{"compound": "SrCa2PN", "space_group": "P4/mmm", "system": "holes", "method": "HSE06 + spin-orbit coupling", "thermopower at 300 K for a doping level of 1e+18 cm⁻³ [uV/K]": 364, "thermopower at 300 K for a doping level of 1e+19 cm⁻³ [uV/K]": 182, "thermopower at 300 K for a doping level of 1e+20 cm⁻³ [uV/K]": 81, "thermopower at 300 K for a doping level of 1e+21 cm⁻³ [uV/K]": 31}
{"compound": "SrYNi10", "space_group": "Pmmm", "method": "r2SCAN + spin-orbit coupling", "orbital contribution to the Y magnetic moment with spins oriented along the a axis [μB]": -0.005, "m_orb(Y) for M ∥ b [μB]": -0.004}